Calculated properties

In replacing Zn (In_Zn) in a sheet of zinc thiogallate (ZnGa2S4) (1 out of 4) was studied in DFT (PBEsol), where its E_vac − EF equals 3.72 eV.
A (001) slab of vanadium dioxide(R) (film thickness 5.6 Å) was studied in WC, where its E_vac − EF equals 4.66 eV. In experiments on VO2 (P21/c), the work function is 4.81 eV.
Within DFT (LDA), a 2D sheet of PdNb2S6 [C2/m] (2L) is found to have an E_vac − EF of 5.91 eV.
Within PBEsol+D3(BJ), a 2D sheet of Cu2Sb2Se5 [P-3m1] (thickness 1 layer) is found to have an E_vac − EF of 4.74 eV.
Within PBE+D3(BJ), a 2D sheet of HfSTe [P3m1] (4L) (remark: doubtful) is found to have an E_vac − EF of 4.63 eV.
Within DFT (r2SCAN), the (001) surface of TiCu2 [Cmcm] (6.5 Å film) is found to have an E_vac − EF of 4.49 eV.
Within DFT (PBEsol), the (0001) ω-titanium surface (film thickness 10.4 Å) is found to have an E_vac − EF of 3.68 eV. When Ti (hcp, P63/mmc) is measured, the work function is 4.45 eV ((0001) face).
the (11-20) TaInSe2 surface [P-6m2] (film thickness 8.5 Å) was studied in DFT (PBEsol), where its E_vac − EF equals 4.26 eV.
The (010) surface of AuIn2Sn2 [Fmm2] (9.7 Å film) was studied in DFT (PBEsol), where its E_vac − EF equals 4.16 eV.
Within DFT (PBEsol), the (010) FeNiB2 surface [Pmc21] (film thickness 11.7 Å) (remark: doubtful) is found to have an E_vac − EF of 5.24 eV.
A (11-20) slab of titanium aluminide (TiAl) [P-6m2] (film thickness 8.5 Å) was studied in DFT (PBE), where its E_vac − EF equals 3.26 eV.
Within DFT (LDA), the (11-20) NiCuAl3 surface [P3m1] (film thickness 8.1 Å) is found to have an E_vac − EF of 4.76 eV.